Simulation summary

When Ba on Hf's site next to N on O's site in monoclinic HfO2 in P21/c (charge +2, at a 3-fold site of O, C1 symmetry) is calculated with HSE06 at r2SCAN's lattice, the interatomic distance d_N–O from the defect N, averaged over 2 adjacent O atoms is 1.340 Å.